Computed values

Crystal; Space group; System; measured; Theory; Remark; Result
Heusler TiNi₂Al; -; neutral Ti vacancy, 32-atom host supercell; -; DFT (PBEsol); -; "average outward breathing displacement of the defect's nearest neighbours 0.032 Å; maximum host-atom displacement Δr_max 0.048 Å"
WGeSi; I4mm; substitutional Sb impurity at the Ge site, substituted fraction x = 1/9; -; DFT (r2SCAN); -; average DOS within approximately ±0.4 eV of the Fermi level 0.169 states/eV per atom
ordered NaTa₀.₅Nb₀.₅O₃; C2; -; -; DFT (LDA); doubtful: it includes the strain energy of another functional's geometry; enthalpy of formation -2.9 eV/atom
(010) Sb₂Te₃ surface; Immm; film thickness 12.5 Å; -; DFT (PBEsol); doubtful; average DOS within approximately ±0.2 eV of the Fermi level 0.569 states/eV per atom
ScAlCO; P6₃mc; neutral C vacancy, 32-atom host supercell; -; DFT (PBEsol); doubtful; "cell spin magnetic moment 0.313 μ_B; largest atomic spin magnetic moment 0.049 μ_B"
ordered ZnSe₀.₁₂₅S₀.₃₇₅Te₀.₅; I-4m2; -; -; DFT (PBEsol); -; mean atomic volume 24 Å3/atom
Zn2CdS3; Cmc21; -; -; PBE0@PBE; -; calculated band-gap energy 3.6 eV
(0001) hcp Gd surface; P6₃/mmc; film thickness 5.8 Å; -; revPBE; doubtful; "average DOS within approximately ±0.2 eV of the Fermi level 1.588 states/eV per atom; spin polarization around the Fermi energy 40.73 %"
ordered TaAs₀.₇₅P₀.₂₅; C2; -; -; DFT (PBE); -; "density 11.85 g/cm3; average nearest-neighbor distance 2.584 Å; unit cell dimension a 4.855 Å; cell length b 11.65 Å; c 4.855 Å; β (conventional cell) 90.20 °"
Janus SnSSe; P3m1; sheet, 2 layers; -; PBEsol+D3(BJ); doubtful; EA 5.0 eV
MoSeTe; Cm; 2D form, 1 ML; -; HSE06@PBE; doubtful; EA 3.0 eV
ordered Si₀.₁₂₅Ge₀.₈₇₅; P-42m; neutral Ge-on-Si antisite defect, -1.5% biaxial (001) strain, 32-atom supercell, Ge-rich conditions; -; DFT (PBEsol); doubtful: it includes the strain energy of another functional's geometry; formation energy 0.1 eV
InGa₃Al₂N₆; Cm; neutral Ga vacancy (site 1 of 3), 36-atom host supercell; -; DFT (LDA); doubtful: the moment doesn't fit the electron count, so bands are partly filled on this k-mesh; "cell spin magnetic moment 1.44 μ_B; largest atomic spin magnetic moment 0.361 μ_B"
(001) LuNbO₄ surface; P2₁; film thickness 16.0 Å; -; MACE-MPA-0 (machine-learned potential); -; specific surface energy 1.9 J/m^2
As₂Se₃; C2/m; 2D form, 2 ML; -; PBE+D3(BJ); -; hole eff. mass (directional harmonic avg.) 0.269 mₑ
(11-20) Ca₂SbBr surface; P-6m2; film thickness 10.6 Å; -; SCAN; -; ionization potential 4.6 eV
(100) IrCoNiSi₆ surface; I4mm; film thickness 5.7 Å; -; DFT (PBEsol); -; specific surface energy 1.7 J/m^2
HfSnO4; P21/c; (001) surface, 8.1 Å film; -; PBE0@PBE; -; ionization potential 8.3 eV
YSc₃InN₅; Cm; -; -; r²SCAN+rVV10; -; effective mass of electrons 0.39 mₑ
(110) chalcopyrite In₀.₅Ga₀.₅P surface; I-42d; film thickness 8.0 Å; -; HSE06@PBE; -; ionization potential 5.7 eV
ordered Hf₀.₂₅Zr₀.₅Ti₀.₂₅N; Pmm2; neutral Zr-on-Ti antisite defect, 32-atom cell, chemical potentials of the pure elements; -; DFT (PBE); -; formation energy -0.4 eV
ordered Sn₀.₅Ge₀.₂₅Si₀.₂₅O₂; Cmm2; neutral Sn vacancy (site 1 of 2), 24-atom host supercell; -; DFT (PBEsol); -; "cell spin magnetic moment 3.937 μ_B; largest atomic spin magnetic moment 0.469 μ_B"
(11-20) ordered InGa₀.₅Al₀.₅O₃ surface; R-3; film thickness 5.3 Å; -; DFT (PBE); doubtful: it includes the strain energy of another functional's geometry; specific surface energy 0.7 J/m^2
(100) ordered Hf₀.₅Zr₀.₅S₂ surface; I-4m2; film thickness 5.1 Å; -; DFT (r2SCAN); -; "average nearest-neighbor distance 2.415 Å; slab thickness between the outermost nuclei 2.942 Å; min. internuclear distance 2.340 Å"
Ga2SeS; -; sheet; -; DFT (PBEsol); doubtful; EA 4.0 eV
ordered Sc₀.₂₅In₀.₂₅Al₀.₅N; P2/m; neutral In-on-Al antisite defect (site 1 of 2), 32-atom cell, chemical potentials of the pure elements; -; DFT (PBE); doubtful: it includes the strain energy of another functional's geometry; formation energy 4.1 eV
(100) AuCuAl₄ surface; I422; film thickness 9.2 Å; -; PBE+D3; -; average DOS within approximately ±0.2 eV of the Fermi level 0.351 states/eV per atom
GaAl4Sb5; Cm; neutral Sb-on-Al antisite (site 2 of 2), 50-atom cell; Al0.8Ga0.2Sb (alloy, F-43m): band gap = 1.49 eV (300 K, cast ingot, p-type 8.6e17 to 2.8e18 cm-3, optical); DFT (PBE); doubtful; "calculated widest band gap in the vicinity of the Fermi level 0.473 eV; calculated energy gap between occupied and unoccupied states 0.473 eV"
P-AuBr; -; -; -; PBE0@PBE; -; calculated minimum vertical band gap 3.196 eV
ordered Sr₀.₅Ca₀.₅ZrNb₂O₈; C2; -; -; DFT (PBE); -; "average distance from Ca to its 8 nearest neighbors 2.416 Å; average distance from Sr to its 8 nearest neighbors 2.487 Å"
(11-20) ZnSiN₂ surface; R3m; film thickness 6.1 Å; -; DFT (LDA); -; EA 4.4 eV
ordered Zr₀.₅Ti₀.₅S₂; P-3m1; neutral Ti vacancy, 24-atom host supercell; -; PBE+D3(BJ); doubtful: the moment doesn't fit the electron count, so bands are partly filled on this k-mesh; calculated energy gap between occupied and unoccupied states 0.000 eV